DFT results

With optPBE-vdW, we obtain for Bi2Ba6K3SbO3 (C2/m) (remark: doubtful: it includes the strain energy of another functional's geometry) a mixing enthalpy with respect to P4/mmm KBa2BiO and P4/mmm KBa2SbO of 0.374 meV/atom.
Calculations on BiBa6K3Sb2O3 (C2/m) with HSE yield a mixing enthalpy with respect to P4/mmm KBa2BiO and P4/mmm KBa2SbO of 0.376 meV/atom.